NaLi₇O₄ (space group #8), +1% biaxial (010) strain at constant perpendicular cell length
functional: PBE
strain energy E_s: 0.874 meV per atom
average in-plane stress (σ_xx + σ_yy)/2 (tensile > 0): 1.447 GPa

Hf₂GeSiO₈ (space group #82), ε_biax = +2% in the (100) plane
functional: MACE-MPA-0 (machine-learned potential)
strain energy E_s: 9.081 meV per atom
average in-plane stress (σ_xx + σ_yy)/2 (tensile > 0): 6.780 GPa

BaSrZr2O6 (space group Amm2), +2.25% shear strain between [100] and [010]
functional: PBEsol
strain energy E_s: 1.769 meV per atom
shear stress σ_s: 1.750 GPa

Ga4AlP4As (space group Imm2), +1.6% biaxial strain in the (001) plane, other dimensions held
functional: PET-OMat-S (machine-learned potential)
strain energy E_s: 5.563 meV per atom
average in-plane stress (σ_xx + σ_yy)/2 (tensile > 0): 2.507 GPa

ZnCdSeTe (space group #25), under uniaxial strain of -1% in the [010] direction
functional: Stillinger-Weber (force field)
strain energy E_s: 0.555 meV per atom
σ_uniaxial (tensile > 0): -0.638 GPa

HfZr₂O₆ (space group #5), uniaxial ε_[100] = +2.4%, ε_⊥ = 0
functional: PBE
strain energy E_s: 4.047 meV per atom
σ_uniaxial (tensile > 0): 2.131 GPa

PbSnSSe (space group #25), sheared by +1.5% between the [010] and [100] axes
functional: r2SCAN
strain energy E_s: 0.307 meV per atom
shear stress σ_s: 0.245 GPa

Ga₂TeSe (space group #156), ε_biax = +0.8% in the (0001) plane
functional: PBE+D3(BJ)
strain energy E_s: 0.810 meV per atom
average in-plane stress (σ_xx + σ_yy)/2 (tensile > 0): 0.697 GPa

InGaNSb (space group #160), ε_biax = +0.8% in the (101̄0) plane
functional: SevenNet-l3i5 (machine-learned potential)
strain energy E_s: 0.636 meV per atom
average in-plane stress (σ_xx + σ_yy)/2 (tensile > 0): 0.552 GPa

SiGe (space group #6), uniaxial ε_[010] = +1.6%, ε_⊥ = 0
functional: SevenNet-0 (machine-learned potential)
strain energy E_s: 1.883 meV per atom
σ_uniaxial (tensile > 0): 1.721 GPa

L12 NiAu₃, under uniaxial strain of +1.5% in the [110] direction
functional: EAM (force field)
strain energy E_s: 1.141 meV per atom
σ_uniaxial (tensile > 0): 1.512 GPa

Ti₃CuAl₂ (space group #10), sheared by +2.25% between the [001] and [010] axes
functional: EAM (force field)
strain energy E_s: 0.722 meV per atom
shear stress σ_s: 0.622 GPa

RbNaH₂O₂ (space group #6), under uniaxial strain of -1% in the [001] direction
functional: PBE
strain energy E_s: 0.145 meV per atom
σ_uniaxial (tensile > 0): -0.226 GPa

Al3PAs2 (space group Imm2), +2% uniaxial strain along [010], other dimensions held
functional: PET-OMAD-S (machine-learned potential)
strain energy E_s: 3.469 meV per atom
σ_uniaxial (tensile > 0): 2.490 GPa

GaScO₃ (space group #161), under uniaxial strain of -0.8% in the [112̄0] direction
functional: PET-OMAD-S (machine-learned potential)
strain energy E_s: 0.424 meV per atom
σ_uniaxial (tensile > 0): -1.604 GPa

GeSiN₂O (space group #8), under uniaxial strain of +1.5% in the [010] direction
functional: CHGNet 0.3.0+D3(BJ) (machine-learned potential)
strain energy E_s: 1.320 meV per atom
σ_uniaxial (tensile > 0): 2.103 GPa

In₂GaPSb₂ (space group #44), sheared by +3.6% between the [100] and [001] axes
functional: LDA
strain energy E_s: 4.223 meV per atom
shear stress σ_s: 1.304 GPa

NaAgO (space group #139), under uniaxial strain of -1% in the [001] direction
functional: PBE
strain energy E_s: 0.425 meV per atom
σ_uniaxial (tensile > 0): -0.645 GPa

rock-salt magnesium telluride, ε_biax = +1.5% in the (001) plane
functional: r2SCAN
strain energy E_s: 3.441 meV per atom
average in-plane stress (σ_xx + σ_yy)/2 (tensile > 0): 1.459 GPa

GeBi2Sb2Te7 (space group P-3m1), +3% uniaxial strain along [11-20]
functional: rev-vdW-DF2
strain energy E_s: 4.501 meV per atom
σ_uniaxial (tensile > 0): 1.499 GPa

GeSi₃ (space group #31), ε_biax = +1.5% in the (010) plane
functional: SevenNet-l3i5 (machine-learned potential)
strain energy E_s: 4.731 meV per atom
average in-plane stress (σ_xx + σ_yy)/2 (tensile > 0): 2.352 GPa

Ag3Sb (space group Pmm2), +1.5% shear strain between [001] and [010]
functional: SevenNet-l3i5 (machine-learned potential)
strain energy E_s: 0.207 meV per atom
shear stress σ_s: 0.218 GPa

In₂GaAl₂P₅ (space group #160), uniaxial ε_[11̄00] = +3.6%, ε_⊥ = 0
functional: GFN1-xTB (tight binding)
strain energy E_s: 10.39 meV per atom
σ_uniaxial (tensile > 0): 3.862 GPa

SiO2 (space group Fd-3m), +0.5% biaxial strain in the (111) plane
functional: Tersoff (force field)
strain energy E_s: 0.504 meV per atom
average in-plane stress (σ_xx + σ_yy)/2 (tensile > 0): 0.888 GPa